Simulation summary

We ran DFT-LDA on Pt1 S4 Se2 Sn2 in P3m1 (remark: doubtful: the gap is so narrow that the bands may be crossed or inverted) and found that its computed smallest direct gap is 1.042 eV.